Calculated properties

| Formula | Space group | System | Theory | Result | observed |
|---|---|---|---|---|---|
| Mn2FeGa3 | C2/m | double counting: fixed, bands: pbesol, kelvin: 600 | PBEsol+DMFT at 600 K with a fixed double counting, paramagnetic | energy gap from paramagnetic DMFT 0.0 eV; long-time local moment from DMFT 2.95 Bohr magnetons; maximum DMFT instantaneous local moment √⟨m_z²⟩ 3.24 Bohr magnetons | - |
| tetragonal MgMn$_5$O$_8$ | I$\bar{4}$m2 | u: 3.0, double counting: following, bands: pbesol, kelvin: 600 | PBEsol+DMFT at 600 K with U = 3 eV, paramagnetic | energy gap from paramagnetic DMFT 1.44 eV; largest dynamically screened local magnetic moment along a single axis in the paramagnetic phase (DMFT) 4.70 Bohr magnetons; maximum DMFT instantaneous local moment √⟨m_z²⟩ 4.73 Bohr magnetons | - |
| tetragonal Mn$_2$Ga | I4/mmm | - | PBEsol+DMFT at 600 K with a fixed double counting, paramagnetic | energy gap from paramagnetic DMFT 0.0 eV; maximum DMFT instantaneous local moment √⟨m_z²⟩ 3.47 Bohr magnetons; long-time local moment from DMFT 3.25 Bohr magnetons | Mn2Ga (tetragonal DO22, I4/mmm): band gap 0 eV (a metal, no gap) |
| cubic Co$_{21}$Ga$_2$B$_6$ | Fm$\bar{3}$m | - | r2SCAN+DMFT at 600 K with a fixed double counting, paramagnetic | energy gap from paramagnetic DMFT 0.0 eV; maximum DMFT instantaneous local moment √⟨m_z²⟩ 1.55 Bohr magnetons; largest dynamically screened local magnetic moment along a single axis in the paramagnetic phase (DMFT) 0.43 Bohr magnetons | - |